Computed values

When Si on Ga's site in InGa3N4 [P-43m] (in equilibrium with the phases into which the crystal would decompose) is calculated with r2SCAN with HSE06 band edges (remark: further charges may be stable), the E$_f$(q = +1, E$_F$ = E$_{VBM}$) is -1.60 eV and the E$_f$(q = 0, E$_F$ = E$_{VBM}$) is 0.52 eV. We ran r2SCAN+rVV10 with HSE06 band edges on a substitutional Cl impurity at the O site in sodium dipotassium citrate [P$\bar{1}$, triclinic] (2i site at (0.41, 0.09, 0.2), in equilibrium with the host's decomposition products) and found that its E$_f$(q = +1, E$_F$ = E$_{VBM}$) is -0.09 eV, its E$_f$(q = 0, E$_F$ = E$_{VBM}$) is 2.90 eV and its E$_f$(q = -1, E$_F$ = E$_{VBM}$) is 7.00 eV.